Computed values

When Mg2NbN3 (space group C2/c) is calculated with derived from r²SCAN and from AFQMC on cohesion (with the RPA's size correction), the E_coh/V (AFQMC) is 0.436 eV/Å³.